- Bi8Pd3Pt (R-3): PET-OMAD-S (machine-learned potential) ΔHf -0.23 eV per atom